We ran DFT-r2SCAN on a defect pair of phosphorus incorporated on the silicon sublattice and nitrogen incorporated on the oxygen sublattice in zircon-type HfSiO4 (q = -2, point group Cs) and found that its P–N bond length at the defect is 1.564 Å and its total magnetic moment (spin contribution) is 0 Bohr magnetons.
When Ca on Ga's site next to P on N's site in wurtzite GaN (P63mc) (charge +1, C1 symmetry) is calculated with HSE06 at r²SCAN's lattice, the P–N bond length at the defect is 1.806 Å.
When P on Si's site next to P on Si's site in β-Si3N4 (P63/m) (charge -2, C1 symmetry) is calculated with RPBE at r²SCAN's lattice (remark: further local modes may be missing), the length of the shortest P–N bond at the defect center is 1.544 Å.